Crystal & Functional & Remark & Result \\
\hline
GaSe grown at 900 °C (anion share 1) with N at a doping level of 10^16.55 cm⁻³ & our DFT code (r2SCAN) & - & log10 of the holes per cm³ 15.72; log10 of the compensating charge per cm³ 14; log10 of the solubility per cm³ 15.14; supersaturation 0.331 eV \\
zinc-doped AlSb containing 4 mol% GaSb, with a dopant concentration of 10^18.35 cm⁻³, after growth in 10^−3 bar of hydrogen at 450 °C and anion share 0.5 followed by annealing at 350 °C & VASP (PBEsol) & - & log10 of the holes per cm³ 18.30; acceptor level 0.0295 eV; supersaturation -0.499 eV \\
800 °C-grown MoSe$_2$ + 30% MoTe$_2$ alloy (anion share 0.6, Nb dopant at 10^20.6 atoms/cm³) & VASP (PBEsol with hybrid band edges) & - & log10 of the holes per cm³ 20.60; log10 of the solubility per cm³ 20.61; supersaturation -0.00606 eV \\
gallium-doped silicon grown at 900 °C with a dopant concentration of 10^20.25 cm⁻³ & VASP (PBEsol) & - & log10 of the holes per cm³ 20.25; acceptor level 0.0362 eV; log10 of the compensating charge per cm³ 14.42 \\
SnSe, doped with 10^20 cm⁻³ Na and 10^19.4 cm⁻³ Pb, grown at 700 °C with anion share 1 & VASP (PBEsol with hybrid band edges) & - & log10 of the holes per cm³ 20.05; acceptor level 0.00163 eV; log10 of the compensating charge per cm³ 16.45; supersaturation -0.201 eV \\
crystal of ZnTe grown under hydrogen at 10^0 bar, anion share 0 and a temperature of 320 °C, with nitrogen doping of 10^17.5 per cm³ & VASP (PBEsol) & - & log10 of the holes per cm³ 16.12 \\
GaAs co-doped with 10^20.56 cm⁻³ Zn and 10^20.1 cm⁻³ Te and grown at 1000 °C with an anion share of 0.6 & VASP (PBEsol) & - & log10 of the holes per cm³ 20.38; log10 of the compensating charge per cm³ 19.63; log10 of the solubility per cm³ 17.33; supersaturation -0.159 eV \\
beryllium-doped GaP with a dopant concentration of 10^17.05 cm⁻³, annealed at 500 °C after growth at 700 °C, an anion share of 0.45 and a hydrogen partial pressure of 10^−2 bar & VASP (PBEsol with hybrid band edges) & - & log10 of the holes per cm³ 17.03; log10 of the compensating charge per cm³ 12.78; supersaturation -0.690 eV \\
200 °C-grown CuI + 20% CuBr alloy (anion share 0.9, Li dopant at 10^16.5 atoms/cm³) & HSE (33% exact exchange) defect energies in mass action & - & log10 of the holes per cm³ 20.23 \\
4H-SiC:Sc ([Sc] = 10^16.1 cm⁻³, growth temperature 1600 °C, anion share 1) & VASP (PBEsol) & - & log10 of the holes per cm³ 15.30; acceptor level 0.286 eV; log10 of the solubility per cm³ 15.54; supersaturation 0.208 eV \\
GaSb, doped with 10^19.8 cm⁻³ Be, grown at 700 °C with anion share 1 and 10^−1 bar of hydrogen, annealed at 400 °C & our DFT code (r2SCAN) & - & log10 of the holes per cm³ 19.80; acceptor level 0.00997 eV; log10 of the solubility per cm³ 20.65; supersaturation -0.524 eV \\
BAs grown at 800 °C (anion share 1) with Be at a doping level of 10^19.73 cm⁻³ & HSE (25% exact exchange, 33% in cubic BN) defect energies in mass action & - & log10 of the holes per cm³ 19.73; log10 of the compensating charge per cm³ 12.6; supersaturation 0.462 eV \\
SnS, doped with 10^19.08 cm⁻³ Na, grown at 310 °C with anion share 1 & our DFT code (r2SCAN) & - & log10 of the holes per cm³ 19.53; acceptor level 0.00141 eV; supersaturation -0.227 eV \\
crystal of GaAs grown under hydrogen at 10^0 bar, anion share 0.5 and a temperature of 850 °C, with beryllium doping of 10^19.65 per cm³ & our DFT code (r2SCAN) & - & log10 of the holes per cm³ 19.65; acceptor level 0.0202 eV; supersaturation -0.541 eV \\
3C-SiC, doped with 10^18.05 cm⁻³ Ga, grown at 1400 °C with anion share 1 & our DFT code (r2SCAN) & - & log10 of the holes per cm³ 17.80; acceptor level 0.123 eV \\
CuGaO2 with 5% CuAlO2, doped with 10^19.6 cm⁻³ Mg, grown at 650 °C with anion share 0.5 and copper share 1 and 10^0 bar of hydrogen, annealed at 500 °C & our DFT code (r2SCAN) & hydrogen from H2 or its compound with the anion, whichever gives it the lower chemical potential & log10 of the holes per cm³ 18.92; supersaturation -0.714 eV \\
1000 °C-grown ZnTe + 35% CdTe alloy (anion share 0.25, P dopant at 10^20.2 atoms/cm³) & VASP (PBEsol) & - & log10 of the holes per cm³ 20.20; log10 of the compensating charge per cm³ 16.85; log10 of the solubility per cm³ 20.12; supersaturation 0.0450 eV \\
phosphorus-doped ZnTe containing 10 mol% CdTe, with a dopant concentration of 10^20 cm⁻³, after growth in 10^−1 bar of hydrogen at 650 °C and anion share 0.4 followed by annealing at 400 °C & VASP (PBEsol) & - & log10 of the holes per cm³ 20.00; acceptor level 0.0452 eV; log10 of the compensating charge per cm³ 13.46; supersaturation 0.165 eV \\
CuGaS2, doped with 10^18.5 cm⁻³ Be, grown at 675 °C with anion share 1 and copper share 1 and 10^−1.5 bar of hydrogen, annealed at 375 °C & VASP (PBEsol with hybrid band edges) & hydrogen from H2 or its compound with the anion, whichever gives it the lower chemical potential & log10 of the holes per cm³ 16.71; log10 of the compensating charge per cm³ 18.81; supersaturation -0.316 eV \\
beryllium-doped BP with a dopant concentration of 10^17.15 cm⁻³, annealed at 575 °C after growth at 900 °C, an anion share of 0 and a hydrogen partial pressure of 10^−3 bar & VASP (PBEsol) & - & log10 of the holes per cm³ 17.08; acceptor level 0.0710 eV; supersaturation -0.580 eV \\
GaAs with 45% AlAs, doped with 10^18.6 cm⁻³ Mg, grown at 700 °C with anion share 1 and 10^−1 bar of hydrogen, annealed at 450 °C & VASP (PBEsol with hybrid band edges) & - & log10 of the holes per cm³ 18.31; log10 of the solubility per cm³ 18.26; supersaturation 0.119 eV \\
ZnTe grown at 650 °C (anion share 1) with P at a doping level of 10^19.3 cm⁻³ & VASP (PBEsol) & - & log10 of the holes per cm³ 19.31; acceptor level 0.0447 eV; log10 of the compensating charge per cm³ 13.2; supersaturation 0.136 eV \\
AlSb, doped with 10^19.7 cm⁻³ Zn, grown at 900 °C with anion share 0.7 & VASP (PBEsol with hybrid band edges) & - & log10 of the holes per cm³ 19.69; acceptor level 0.0335 eV; supersaturation -0.174 eV \\
diamond (C), doped with 10^20.05 cm⁻³ B and 10^18 cm⁻³ N, grown at 1700 °C with 10^−1 bar of hydrogen, annealed at 600 °C & our DFT code (r2SCAN) & hydrogen from H2 or its compound with the anion, whichever gives it the lower chemical potential & log10 of the holes per cm³ 19.71; log10 of the solubility per cm³ 15.80; supersaturation 0.440 eV \\
WSe2, doped with 10^20.6 cm⁻³ Ta, grown at 950 °C with anion share 0.6 & HSE06 defect energies with mass action & - & log10 of the holes per cm³ 20.60; supersaturation -0.172 eV \\
beryllium-doped BAs containing 15 mol% BP, with a dopant concentration of 10^18.83 cm⁻³, after growth in 10^−1 bar of hydrogen at 900 °C and anion share 0 followed by annealing at 600 °C & VASP (PBEsol) & - & log10 of the holes per cm³ 18.83; supersaturation -0.395 eV \\
Ga-doped SiGe (10% Ge, [Ga] = 10^19.45 cm⁻³) grown at 425 °C & our DFT code (r2SCAN) & - & log10 of the holes per cm³ 19.45; acceptor level 0.0367 eV; supersaturation 0.129 eV \\
WS$_2$ grown at 1100 °C (anion share 0.5) with Nb at a doping level of 10^19.5 cm⁻³ & HSE06 defect energies with mass action & - & log10 of the holes per cm³ 18.36; log10 of the solubility per cm³ 20.47; supersaturation -0.699 eV \\
boron-doped silicon grown at 900 °C with a dopant concentration of 10^18.78 cm⁻³ & our DFT code (r2SCAN) & - & log10 of the holes per cm³ 18.78; log10 of the solubility per cm³ 19.62; supersaturation -0.256 eV \\
cubic BN doped with beryllium to a concentration of 10^18.5 cm⁻³ and grown at 1700 °C and anion share 1 & our DFT code (r2SCAN) & - & log10 of the holes per cm³ 17.82; acceptor level 0.174 eV; log10 of the solubility per cm³ 19.79; supersaturation -1.01 eV \\
GaAs grown at 800 °C (anion share 0.5) with Mg at a doping level of 10^18.3 cm⁻³ & VASP (PBEsol with hybrid band edges) & - & log10 of the holes per cm³ 18.30; log10 of the compensating charge per cm³ 15.04; supersaturation -0.150 eV \\
4H-SiC with aluminum and tin doping concentrations of 10^16.7 and 10^20 cm^-3, respectively, grown at 1900 °C, an anion share of 1 and a hydrogen pressure of 10^−1 bar & VASP (PBEsol) & hydrogen from H2 or its compound with the anion, whichever gives it the lower chemical potential & log10 of the holes per cm³ 16.51; log10 of the compensating charge per cm³ 13.93; supersaturation 1.26 eV \\